Simulation summary

A surface Si atom (bonded to 3 O, and to O of the adsorbate; 2.3 Å below the adsorbate-free surface's top heavy atom) beside reacted CO2 (turned into C2H3O2 (with CH3 from the slab, on Si)) on α-cristobalite SiO2(101) with 4.9 Si-CH3 per nm² (coverage 0.61 per nm²) was studied in PBEsol ΔSCF on r2SCAN+rVV10 geometries (remark: its lab check passed, but had no case like this; other products may be lower), where its core-level Si 2p3/2 binding energy (from the vacuum level of the adsorbate-free surface, calibrated to one measured line) equals 107.59 eV and its core-level Si 2p3/2 binding-energy shift (relative to the substrate's own line) equals 0.37 eV. Within PBEsol ΔSCF on r2SCAN+rVV10 geometries, a surface Si atom (bonded to 3 Si, and to N of the adsorbate; 0.4 Å below the adsorbate-free surface's top heavy atom; one of 2 alike) beside intact adsorbed SiH2(NMe2)2 on bare (100)-oriented silicon surface with asymmetric dimers in a primitive (2×2) pattern (coverage = 0.85/nm2) (remark: its lab check passed, but had no case like this; partly dissociated, with a bond stretched by over 18%) is found to have a core-level Si 2p3/2 binding energy (from the vacuum level of the adsorbate-free surface, calibrated to one measured line) of 104.93 eV and a core-level Si 2p3/2 binding-energy shift (relative to the substrate's own line) of 0.59 eV. A surface Si atom (bonded to 3 Co and 3 Si, and to F of the adsorbate; 0.6 Å above the adsorbate-free surface's top heavy atom) beside reacted MoF6 (split into F4Mo (on Co and Si) and 2 × F (on Si)) on bare CoSi2(111), ending in a Si-Co-Si trilayer (coverage 0.91 per nm²) was studied in RPBE ΔSCF on r2SCAN+rVV10 geometries (remark: its lab check passed, but had no case like this; other products may be lower), where its core-level Si 2p3/2 binding energy (from the Fermi level, calibrated to one measured line) equals 100.47 eV and its core-level Si 2p3/2 binding-energy shift (relative to the substrate's own line) equals 0.98 eV. A surface Si atom (bonded to 4 Ni and Si, and to N and Si of the adsorbate; 0.1 Å above the adsorbate-free surface's top heavy atom) beside intact adsorbed SiH3(NiPr2) on clean NiSi(010) surface (indexed in Pnma with b as the shortest axis) (coverage = 0.89/nm2) was studied in r2SCAN ΔSCF on r2SCAN+rVV10 geometries (remark: its lab check passed, but had no case like this; the thin slab distorts; the surface is metastable, as it has a lower form), where its core-level Si 2p3/2 binding energy (from the Fermi level, calibrated to one measured line) equals 100.14 eV, its core-level Si 2p3/2 binding-energy shift (relative to the substrate's own line) equals 0.57 eV, its initial-state part of the Si 2p3/2 shift (relative to the substrate's own line) equals 0.69 eV and its final-state (screening) part of the Si 2p3/2 shift (relative to the substrate's own line) equals -0.12 eV. Within HSE06 ΔSCF on r2SCAN+rVV10 geometries, a surface Si atom (bonded to 3 N, and to Si of the adsorbate; 1.4 Å below the adsorbate-free surface's top heavy atom) beside reacted SiF2 (turned into F2H2NSi (with NH2 from the slab, on Si)) on β-Si<sub>3</sub>N<sub>4</sub>(0001) surface with 6.0 NH<sub>2</sub> and 6.0 NH groups per nm² (coverage = 0.67/nm2) (remark: its lab check passed, but had no case like this; other products may be lower) is found to have a core-level Si 2p3/2 binding energy (from the vacuum level of the adsorbate-free surface, calibrated to one measured line) of 104.47 eV and a core-level Si 2p3/2 binding-energy shift (relative to the substrate's own line) of -0.21 eV.